Computed values

Task: estimate the r2SCAN result for Sb4(AsO4)3(PO4) [P2_1/m, no. 11].
Answer: formation energy -1.53 eV/atom